orthorhombic BaGa2SeSTe2 (Ama2) by DFT-HSE06 (remark: doubtful: it includes the strain energy of another functional's geometry) -> energy of mixing ΔE_mix (reference states: BaGa2Se2Te2 and BaGa2S2Te2, both in space group Cccm) 0.974 meV per atom